Calculated properties

In3AlN2P2 (Amm2), neutral P vacancy, 32-atom cell, from the pure elements | r²SCAN | formation energy: 1.23 eV
Lu2Si2O7 (P2_1/m, monoclinic), neutral vacancy on the O sublattice (VO) (site 3 of 5), 44-atom cell, from the pure elements | HSE06 | formation energy: 5.73 eV
Sc3PtGa2Al3 (P-62m), neutral Al interstitial, 27-atom cell, from the pure elements | r²SCAN | formation energy: 4.00 eV
WMo2VTe8 (P3m1), neutral Te vacancy (site 6 of 8), 36-atom cell, from the pure elements | GAM (remark: doubtful: it includes the strain energy of another functional's geometry) | formation energy: -0.54 eV
TiAgAl2 (I-4m2), neutral Ti vacancy, 36-atom cell, from the pure elements | HSE06 (remark: doubtful: it includes the strain energy of another functional's geometry) | formation energy: 1.32 eV
Hf3Ru2Ir (P4/mmm), neutral Ru vacancy, 24-atom cell, from the pure elements | r²SCAN-L (remark: doubtful: it includes the strain energy of another functional's geometry) | formation energy: 2.06 eV
MoNb6TaC4 (P3m1, trigonal), neutral vacancy on the Mo sublattice (VMo), 48-atom cell, from the pure elements | r²SCAN+SOC (remark: doubtful: it includes the strain energy of another functional's geometry) | formation energy: 4.13 eV
Y4AsPSe2 (P2/m, monoclinic), neutral vacancy on the Y sublattice (VY) (next to 1 As, 2 P and 3 Se), 32-atom cell, from the pure elements | HSE06 (remark: doubtful: it includes the strain energy of another functional's geometry) | formation energy: 2.83 eV